1. ZrTi₂NiIr₂Al₃ [Amm2], 193Ir Mössbauer spectroscopy: DFT (r2SCAN) quadrupole splitting (Ir) 5.29 mm/s, field gradient Vzz (Ir) 34.2 ×10²¹ V/m², field gradient's asymmetry (Ir) 0.11
2. TlIrH₂Cl₈ [P1̄]: r²SCAN+rVV10 field gradient's asymmetry (Tl) 0.32, field gradient Vzz (Ir) -15.5 ×10²¹ V/m², field gradient's asymmetry (Ir) 0.06, quadrupole coupling size (Ir) 306 MHz, highest NQR line (Ir) 153 MHz
3. HfCo6P4 [P-6m2]: r²SCAN + SOC orbital moments (spins along c, Hf) -0.014 μB
4. BaRhAsO6 [P312]: DFT (r2SCAN) rms displacement at 298 K (O, c) 0.094 Å, rms displacement at 298 K (O, perpendicular to c) 0.089 Å
5. IrAsSe [P2₁3], 193Ir Mössbauer spectroscopy: DFT (r2SCAN) quadrupole splitting (Ir) -1.08 mm/s, field gradient Vzz (Ir) -6.98 ×10²¹ V/m², field gradient's asymmetry (Ir) 0.00
6. skutterudite iridium triphosphide, temp. 600 K: DFT (r2SCAN) lattice thermal conductivity in 100 nm grains 8.4 W/(m K), isochoric heat capacity 2.41 MJ/(m³ K), heat capacity weighted anharmonic linewidth percent of frequency 0.67, cubic forces at classical thermal displacements percent of harmonic 14
7. SrCa₂Te₃ [P3̄m1], free holes: HSE06 + SOC Seebeck coefficient at 900 K (doping 1e+21 per cm³) 65 μV/K
8. Na₆BiF₁₂ [P1̄]: r²SCAN shifted to the HSE06 gap Abbe number 5.2